Simulation summary

TaNbReB₄ (Imm2) by r2SCAN -> formation energy -0.4 eV/atom
Li₂AgIn (F4̄3m) by r2SCAN -> G-modulus 21 GPa, Young's modulus (Y) 55 GPa
Tm₅URu₆ (Immm) by r2SCAN (remark: 4f levels left out) -> calculated bandgap energy 0.0 eV
MgBeTe2 (I-42d) by r2SCAN -> lattice thermal conductivity along the most conductive direction at room temperature (BTE, r2SCAN) 16.73 W/(m·K)